Crystal, Space group, Functional, Remark, Mixing enthalpy with respect to P-42m LiIn5S4Se4 and P-42m LiAl5S4Se4 [meV/atom]
In2Al3LiS4Se4, "P-4, #81", SCAN+rVV10, doubtful: it includes the strain energy of another functional's geometry, 3.689